Simulation summary

amorphous InGaZnO4 generated with a cooling rate of 3 K/ps, O atom (bonded to 2 Ga and 2 Zn at 1.91 to 2.19 Å), non-defective cell, melt-quench realization 3
functional: LAK on r²SCAN geometries
remark: such values missed their lab check; a learned potential made the glass
¹⁷O NMR quadrupolar coupling parameter C_Q: -3.14 MHz